Simulation summary

According to DFT-PBEsol, rhombohedral InAu3Sn3 [R-3, #148] has a mean atomic volume of 24 Å^3/atom. According to Stillinger-Weber (force field), monoclinic Cd6S5Se [Cm, #8] has a mean atomic volume of 25 Å^3/atom. According to PET-OMat-S (machine-learned potential), NiCu4Al5 [P4/mmm] has a mean atomic volume of 13 Å^3/atom. At the r2SCAN+D3(BJ)-ATM level, trigonal K2AlF6 [P-3m1, #164] shows a mean atomic volume of 13 Å^3/atom. At the SevenNet-0 (machine-learned potential) level, monoclinic HfNbTi2C4 [Cm, #8] shows a mean atomic volume of 11 Å^3/atom. At the DFT-r2SCAN level, monoclinic NaAg11Sb4O16 [P2, #3] shows a mean atomic volume of 14 Å^3/atom. According to MACE-MPA-0 (machine-learned potential), tetragonal Sc6RuCo [I4/mmm, #139] has a mean atomic volume of 21 Å^3/atom. According to OFR2, Th2NBiO [I-4m2] has a mean atomic volume of 21 Å^3/atom.